Mo1 O6 Sc2 (I4̄2m, No. 121) | B1WC | calculated lowest direct band-gap energy E_dir 4.799 eV